Simulation summary

## C dangling bond (backed by three C, a C on a Si site of the top layer) with added NH2 near the interface of SiO2 on the polar faces of 4H-SiC (model 4), depth 1.1 Å in the 4H-SiC, SiO$_2$ on Si-face (0001), interface 1
HISS results
remark: one site in one model; a lower structure may be missing; the defect moves or rebonds away from this site; its depth differs with its charge; the same calculation in HSE06 missed its lab check
transition level above valence band of 4H-SiC (+1/0): 0.99 eV